{"compound": "CO adsorbed on Rh(111) precovered with 4.0 C per nm²", "system": "1.01 nm² cell", "method": "rev-vdW-DF2", "shortest C–Rh bond length between adsorbate and surface [angstrom]": 1.84, "C–O bond length in the adsorbate [angstrom]": 1.15}